Computed values

Formula; Space group; Theory; Formation enthalpy [eV atom⁻¹]
PbBeSSe; #156; GGA-PBEsol; -0.5
AlAuCa6; #12; PET-OMAD-S (machine-learned potential); -0.2